PBEsol on rescaled r2SCAN geometries predicts that a self-supporting film (orientation (110), thickness 1.3 nm) of cubic scandium trialuminide (space group Pm3̄m) (9 atomic layers, both faces Al-terminated, with 4.2 N atoms/nm² adsorbed in an ordered layer on the top face) (remark: not checked against measurements) has an adsorption energy per N atom relative to ½ N₂ (negative = bound, no ZPE) of -1.14 eV.

PBEsol on rescaled r2SCAN geometries predicts that a self-supporting film (orientation (111), thickness 1.19 nm) of cubic silver (space group Fm3̄m) (5 atomic layers, with 6.9 N atoms/nm² adsorbed in an ordered layer on the top face) (remark: not checked against measurements) has an adsorption energy per N atom relative to ½ N₂ (negative = bound, no ZPE) of 2.98 eV.